{"formula": "the reaction C2* → 2 C* on Co/Si-terminated CoSi(100) precovered with 15.4 Si per nm²", "case": "1.17 nm² cell", "xc": "r²SCAN+rVV10//rev-vdW-DF2", "remark": "not checked against measurements; the surface itself rearranges; the slab's lower magnetic state isn't used", "reaction energy for separately adsorbed reactants and products [eV]": -0.81}
{"formula": "gas-phase reaction Si(CH3)2(N(CH3)2)2 + C6H5OH → Si(CH3)2(OC6H5)(N(CH3)2) + HN(CH3)2", "case": "second reactant: a molecular model of a phenolic hydroxyl; surface modeled: an oxidised carbon mask, or a resist", "xc": "transition-state theory with Eckart tunneling on r²SCAN-D4//ωB97X-D3(BJ)", "remark": "not checked against measurements; part of the path wasn't followed, so the barrier may be higher", "log10 of the high-pressure-limit rate constant (cm³ molecule⁻¹ s⁻¹) at 100 °C": -23.2, "log10 of the high-pressure-limit rate constant (cm³ molecule⁻¹ s⁻¹) at 200 °C": -21.8, "log10 of the high-pressure-limit rate constant (cm³ molecule⁻¹ s⁻¹) at 300 °C": -20.9, "log10 of the high-pressure-limit rate constant (cm³ molecule⁻¹ s⁻¹) at 400 °C": -20.3}
{"formula": "monoclinic Hf0.5Zr0.5O2 (P21/c) alloyed with Ge at 6.25% of the metal sites", "case": "epitaxially strained to the (111) plane of the polar phase at +3% biaxial strain, in its own lowest-energy orientation, single Hf15Zr15Ge2O64 SQS", "xc": "r²SCAN", "remark": "not checked against measurements", "mean strain-clamped static permittivity, electronic plus ionic": 20.5, "static κ normal to the film at fixed strain, with the long axis about 55° and the 2-fold axis about 55° off the film normal and the normal in the obtuse angle": 20.1, "direction-averaged optical permittivity": 4.78, "lowest principal clamped static permittivity ε^S": 16.6, "median principal value of the static relative permittivity tensor, constant strain": 21.0, "highest principal static k value at fixed strain": 23.8}
{"formula": "gas-phase dissociation Mo(OMe)4 → Mo(OMe)3 + OCH3", "xc": "r²SCAN-D4//ωB97X-D3(BJ)", "remark": "not checked against measurements; a ground state's spin is unsure", "bond strength (BDE, 0 K) [eV]": 3.11}
{"formula": "bare W(110) versus amorphous Si3N4 with 4.3 NH2 and 4.3 NH per nm²", "case": "initial uptake of bis(tert-butylimido)bis(dimethylamido)molybdenum after the inhibitor acetylacetone (enol) (100 Pa; a layer with a one-molecule gap in each cell wherever it stays), precursor at 10 Pa", "xc": "transition-state theory on rev-vdW-DF2//r²SCAN+rVV10 (no better than guessing on published processes)", "remark": "this method missed its lab check on sticking probabilities; first steps on ideal surfaces, not a film's selectivity; one patch of a glass that a learned potential made; the limits are for a further step that takes 1 s or no time; the slab has a lower form; this approach missed its lab check on selectivity; uptake on W(110) may be too low", "lower limit of log10 r_uptake(W(110)) − log10 r_uptake(Si3N4) at 150 °C": -14.1, "lower limit of log10 r_uptake(W(110)) − log10 r_uptake(Si3N4) at 250 °C": -14.2, "lower limit of log10 r_uptake(W(110)) − log10 r_uptake(Si3N4) at 350 °C": -14.2, "upper end of the range of log10(rate on W(110) / rate on Si3N4) for uptake at 150 °C": -8.8, "upper end of the range of log10(rate on W(110) / rate on Si3N4) for uptake at 250 °C": -7.4, "upper end of the range of log10(rate on W(110) / rate on Si3N4) for uptake at 350 °C": -6.5}
{"formula": "hydroxylated (101) face of α-cristobalite SiO2 with 4.9 OH nm⁻² present as single silanols", "case": "band of the Si-O stretch of OH bonded to Si (mixed with the motion of the slab's own bonds; bend of OH bonded to Si; the highest in wavenumber of 3 such; one mode per cell) at the reacting site after the step O-H* + Si(nPr)(OMe)3 → O-Si(nPr)(OMe)2* + MeOH, in-plane cell area of 1.6 nm²", "xc": "rev-vdW-DF2", "remark": "the product may have lower forms", "average interatomic distance in the bonds that stretch [Å]": 1.619}
{"formula": "gaseous Al(MeCp)Cl2", "case": "N2 bath gas at 100 Pa, reactant at 10 Pa", "xc": "unimolecular rate theory on ωB97M(2)//PBE0-D3(BJ)", "remark": "the same calculation in ωB97M-V missed its lab check on main-group rates", "upper-limit log10 k_tot (k_tot in s⁻¹), single-step unimolecular dissociation, all channels, 100 °C": -17.7, "upper-limit log10 k_tot (k_tot in s⁻¹), single-step unimolecular dissociation, all channels, 200 °C": -11.2, "upper-limit log10 k_tot (k_tot in s⁻¹), single-step unimolecular dissociation, all channels, 300 °C": -7.0, "upper-limit log10 k_tot (k_tot in s⁻¹), single-step unimolecular dissociation, all channels, 400 °C": -4.0, "lower-limit temperature for total one-step unimolecular decomposition at 0.01 s⁻¹ [°C]": 485}
{"formula": "Si", "sg": "Fd-3m", "case": "ordered alloy with In substituting for 1 of 16 Si atoms, charge-neutral Si15In cell with F-43m symmetry", "xc": "GGA-PBEsol", "mean a-axis lattice parameter in terms of the host cell [Å]": 5.501}
{"formula": "gaseous Ti(NMe2)3⁻", "case": "anion of: tris(dimethylamido)titanium", "xc": "ωB97M-V//ωB97X-D3(BJ)", "remark": "a ground state's spin is unsure", "GS spin multiplicity": 3}
{"formula": "cubic TiN", "sg": "Fm-3m", "case": "randomly distributed Si_Ti substitutional defects, concentration 6% on the titanium sublattice, 2.9 per 100 sites overall", "xc": "r²SCAN on PBEsol geometries", "approximate relative contribution of titanium to the PDOS at EF [%]": 88, "approximate relative contribution of nitrogen to the PDOS at EF [%]": 11, "approximate relative contribution of silicon to the PDOS at EF [%]": 1}
{"formula": "[MoF5(H2O)]²⁻ in aqueous solution", "case": "octahedral, spin multiplicity 4", "xc": "ωB97M-V/SMD//B3LYP-D4 with no outer waters", "net atomic charge of molybdenum from intrinsic atomic orbitals [e]": 1.55, "mean IAO charge of the coordinated fluorine atoms [e]": -0.74, "IAO fragment charge of coordinated H2O [e]": 0.15, "q_IAO(most positive H) [e]": 0.434, "Mo spin population": 2.76}
{"formula": "glassy InGaZnO4", "case": "O atom (bonded to 2 In and 1 Zn; 3.27 Å from the defect) at interstitial H (charge +1; as a hydroxyl; nearest metals Ga at 2.5 Å, In at 2.6 Å, In at 2.7 Å, In at 2.9 Å and Ga at 2.9 Å)", "xc": "r²SCAN", "remark": "not checked against measurements; a learned potential made the glass; includes a lasting rearrangement of the glass; without the cell's charged background, about 0.2 eV higher per unit of positive charge; with the core hole its sign may differ", "initial-state chemical shift of the O 1s binding energy from its mean in the defect-free film [eV]": -0.26, "initial-state contribution to the O 1s binding energy shift, referenced to the same atom with no defect present [eV]": -0.13}
{"formula": "sinoite (Si2N2O)", "case": "vacant Si site adjacent to an O-on-N antisite, charge -2, spin 1/2, about C1 symmetry, nucleus: O with 2 Si at 1.62 Å, part of the defect, 3.04 Å from the atom with the most spin", "xc": "DD-PBE0 on HSE06 geometries", "¹⁷O Fermi contact term [MHz]": 2.00, "¹⁷O anisotropic hfi parameter (A∥ − a)/2 [MHz]": -0.26, "¹⁷O CQ [MHz]": -4.98, "Voronoi spin population of the atom [electrons]": -0.001}
{"formula": "[Ru(C6H4O2)(H2O)4]⁺(aq) + C6H4O2²⁻(aq) ⇌ [Ru(C6H4O2)2(H2O)2]⁻(aq) + 2 H2O", "case": "ligand, in any protonation state: catecholate", "xc": "PBE0-D3(BJ)/SMD//B3LYP-D4 with 12 explicit outer waters", "remark": "the same calculation in ωB97M-V/SMD missed its lab check; the method's mean absolute error on like measurements is 2.2 log units", "common logarithm of the equilibrium binding constant at 25 °C": 19.7}
{"formula": "SiF2I2* → SiFI2* + F* on C49 TiSi2(021) (Si-terminated, a < c < b setting)", "xc": "RPBE//rev-vdW-DF2", "remark": "not checked against measurements", "reaction energy for separately adsorbed reactants and products [eV]": -0.28}
{"formula": "bare Cu(111)", "case": "reaction HfCl4 → HfCl3* + Cl* at a full inhibitor layer of acetylacetone (enol) (bound by Hacac → C5H7O2* + ½ H2; 2.7 per nm²), less one molecule per cell,, 1.48 nm² cell, gas at 10 Pa", "xc": "transition-state theory on r²SCAN+rVV10", "remark": "not checked against measurements; its electronic state is in doubt; the product can fall back, so it assumes a further step that takes 1 s; with estimated vibrations", "log10 of the net rate per site in s⁻¹ at 150 °C, ignoring competing reactions": -9.5, "log10 of the net rate per site in s⁻¹ at 250 °C, ignoring competing reactions": -7.5, "log10 of the net rate per site in s⁻¹ at 350 °C, ignoring competing reactions": -6.2}
{"formula": "antipolar Pbca phase of Hf0.5Zr0.5O2 with Be substituted on 9.38% of the cation sites and 4.69% of the O sites vacant for charge compensation", "case": "fully relaxed, single Zr15Hf14Be3O61 SQS", "xc": "HSE06 on r²SCAN+rVV10 geometries", "remark": "not checked against measurements", "energy difference from the polar Pca2_1 phase, E − E(Pca2_1) [meV per formula unit]": -23.5}
{"formula": "CsCl-type RuSi", "sg": "Pm-3m", "case": "averaged over orientations, single crystal with fully diffuse surfaces", "xc": "r²SCAN + a Boltzmann size-effect model", "remark": "not checked against measurements; its bulk resistivity comes from a calculation that missed its lab check", "295 K resistivity of a 5 nm-thick film [μΩ cm]": 18.5, "295 K resistivity of a 10 nm-thick film [μΩ cm]": 12.2, "295 K resistivity of a 20 nm-thick film [μΩ cm]": 8.55, "295 K resistivity of a 50 nm-thick film [μΩ cm]": 6.04}
{"formula": "Mo(110) with one threefold-site O atom per two top-layer Mo atoms (2×1 periodicity)", "case": "O atom (bonded to 3 Mo of the surface) of reacted N2O (split into N2 (on Mo) and O (on Mo)), θ = 0.89 nm⁻²", "xc": "RPBE ΔSCF on r²SCAN+rVV10 geometries", "remark": "not checked against measurements; other products may be lower", "O 1s XPS chemical shift referenced to O bonded to N in the free N2O molecule after addition of the adsorbate-free surface's work function [eV]": -6.61}
{"formula": "β-Si3N4(0001) termination carrying 6.0 NH2 + 6.0 NH per nm²", "case": "surface N atom (bonded to H and Si, and to Ta of the adsorbate; donating an H bond to N; 0.1 Å above the adsorbate-free surface's top heavy atom) beside the adsorbed product of the step N-Ta(NMe2)4* + NH3 → N-Ta(NH2)(NMe2)3* + HNMe2 (earlier: Ta(NMe2)5 binds at N-H and loses NMe2 as HNMe2), θ = 0.67 nm⁻²", "xc": "HSE06 ΔSCF on r²SCAN+rVV10 geometries", "remark": "its lab check passed, but had no case like this; the product may have lower forms", "N 1s BE (vs. E_vac of the adsorbate-free surface, one-point calibration to experiment) [eV]": 401.01, "N 1s core-level shift with respect to the substrate line [eV]": 0.58}
{"formula": "Pca2₁ HfO2", "case": "ε_biax = +2%, (101) film, monodomain, axes: 1 long, 3 along P (P = 0 in fluorite)", "xc": "r²SCAN+rVV10", "remark": "not checked against measurements", "effective thin-film piezoelectric coefficient d33,f (substrate-clamped, along the surface normal) [pm/V]": -2.49}
{"formula": "CsTe2O6", "sg": "Fd-3m", "case": "r2SCAN structure", "xc": "r²SCAN with spin–orbit coupling", "remark": "its Fermi surface is small, so slight doping could change this greatly", "Sharvin conductance per unit area through the (001) plane [×10¹⁵ S/m²]": 0.0443, "Sharvin conductance per unit area through the (110) plane [×10¹⁵ S/m²]": 0.0485, "Sharvin conductance per unit area through the (111) plane [×10¹⁵ S/m²]": 0.0500}
{"formula": "Si0.5Ge0.5(100) with coadsorbed OH (on every dimer Si) and H (on every dimer Ge) in an alternating-side pattern along the row", "case": "etch step (*Ge)(*GeH)(*Si)Si(OH) + H2O(g) + H2O(g) → (*Ge)(*Si)Si(OH)2 + *GeH2 + H2O(g) (H2O breaking the Si-Ge dimer bond, with a second H2O as the proton's relay), reactant geometry at Si: r(Si–O) = 1.66, r(Si–Si) = 2.36, r(Si–Ge) = 2.40 and 2.46 Å, scissile bond 2.46 Å, A_cell = 1.22 nm²", "xc": "r²SCAN+rVV10", "remark": "this method missed its lab check on barriers; a higher saddle may lie on the way; one random arrangement of the alloy", "energy barrier from the adsorbed reactants to the transition state [eV]": 1.04, "barrier height relative to the separated reactants [eV]": -0.26, "reverse barrier from the adsorbed products [eV]": 1.48}
{"formula": "monoclinic CuAl", "sg": "C2/m", "case": "(110) facet, outer planes as cut: Al/Al/Cu/Al at depths of 0.0/0.5/0.9/1.3 Å, axes: 12.1 × 4.1 × 6.9 Å", "xc": "RPBE//rev-vdW-DF2", "remark": "not checked against measurements", "surface energy per unit area (at mid-range chemical potentials) [J m-2]": 1.31}